low-density a-InGaZnO4 model with ρ = 4.75 g·cm⁻³, In atom (bonded to 6 O at 2.09 to 2.41 Å), defect-free, quenched sample 6
functional: HSE06 on r2SCAN geometries
remark: such values missed their lab check, which had only other elements; a learned potential made the glass
QCC C_Q for In-115: 254 MHz